Computed values

compound & symmetry & case & method & mean distance from P to 3 O neighbours (for the defect's P) [Å] & bond length F-Si (at the defect) [Å] \\
\hline
alpha-quartz SiO2 & P3221 & F on O's site next to P on Si's site, charge 0, C1 symmetry & HSE06 at r²SCAN's lattice & 1.619 & 1.570 \\